1. Cs<sub>3</sub>Cd<sub>2</sub>F<sub>7</sub> [I4/mmm], gap: HSE06, wavelength: 589, thickness: 500: an independent-particle absorption spectrum (r2SCAN+rVV10, shifted to HSE06's gap) calculated offset of the absorption edge above E<sub>g</sub> 1.19 eV, 589 nm refractive index 1.57, optical anisotropy Δn (589 nm) 0.003